With LAK ΔSCF on r2SCAN geometries, we obtain for an O atom (neighbours Ga at 1.84 Å (which has 4 O), Ga at 2.09 Å (5 O), Zn at 2.25 Å (5 O), In at 2.25 Å (6 O)) in InGaZnO4 (amorphous) (defect-free, melt-quenched sample 1) (remark: not checked against measurements; a learned potential made the glass) a core-level O 1s binding-energy shift (relative to its element's mean in the defect-free film) of -0.20 eV.
Calculations on an O atom (bonded to 2 Ti at 1.80 to 2.65 Å and 1 Hf at 1.96 Å; bonded to the added Ti; 1.8 Å into the monoclinic HfO2(010) from the electrode's outer plane) at Ti on Hf's site (3.2 Å into the monoclinic HfO2(010) from the electrode's outer plane) in a stack of O-enriched TiN(001)/monoclinic HfO2(010)/TiN(001) heterostructure (O excess of 3.7 nm⁻²) with LAK ΔSCF on r2SCAN geometries (remark: atoms' shifts narrowly missed their lab check; one small model of the interface; the shift's zero is unsure by a few tenths of an eV) yield a core-level O 1s binding-energy shift (relative to the mean line 3 to 5.5 Å from the metal in the monoclinic HfO2(010) without the defect) of -1.05 eV.
Calculations on an O atom (bonded to H and C) of intact adsorbed acetic acid on bare (111)-oriented iridium surface (areal coverage of 0.98 per square nanometer) with r2SCAN ΔSCF on r2SCAN+rVV10 geometries (remark: not checked against measurements) yield a core-level O 1s binding-energy shift (relative to O bonded to H and C in gaseous AcOH, after adding the adsorbate-free surface's work function) of -1.46 eV, an initial-state part of the O 1s shift (relative to O bonded to H and C in gaseous AcOH, after adding the adsorbate-free surface's work function) of 1.54 eV and a final-state (screening) part of the O 1s shift (relative to O bonded to H and C in gaseous AcOH, after adding the adsorbate-free surface's work function) of -3.00 eV.
Calculations on an O atom (bonded to 2 Si at 1.59 to 1.63 Å with an angle of 132°; 4.3 Å from the defect's centre; 0.9 Å into the amorphous SiO2 from the interface) at an O vacancy (charge -1; spin moment 1 μB; 2.7 Å into the amorphous SiO2 from the interface) in a stack of SiO2/Si3N4 interface with HSE06 ΔSCF (remark: atoms' shifts narrowly missed their lab check; one small model of the interface; the mean of any spin-split line) yield a core-level O 1s binding-energy shift (relative to the mean line inside the amorphous SiO2 without the defect) of -1.16 eV.